DFT results

parallel bilayer of CdI2-type ZnCl2 on GaS sliding from AbbA BcA to AbbA CaB stacking, sites labeled bottom to top, uppercase for anions and lowercase for cations, strained to the same lattice parameter
functional: optB86b-vdW
remark: not checked against measurements
in-plane lattice parameter a: 3.573 Å
Δ(V$_{vac}$,top − V$_{vac}$,bottom): 15.6 mV
magnitude of ΔP_2D/2 on switching (out-of-plane dipole per unit area): 0.069 pC/m
peak interlayer shear stress (out of AbbA BcA stacking): 246 MPa

a bilayer of GaSe-type Ga2SSe (Se-Ga-Ga-S from the bottom) on SnS2 sliding from AbC AbbA to AbC BccB stacking, sites lettered from the bottom, anions in capitals, strained to a common lattice
functional: r²SCAN+rVV10
remark: not checked against measurements
in-plane lattice parameter a: 3.660 Å
biaxial lattice strain on SnS$_{2}$: 0.13 %
biaxial strain of the GaSe-type Ga2SSe (Se-Ga-Ga-S from the bottom) layer: -0.12 %
magnitude of the electrostatic potential step across a lone GaSe-type Ga2SSe layer on this lattice: 0.216 V
Δ(V$_{vac}$,top − V$_{vac}$,bottom): 12.4 mV
magnitude of ΔP_2D/2 on switching (out-of-plane dipole per unit area): 0.055 pC/m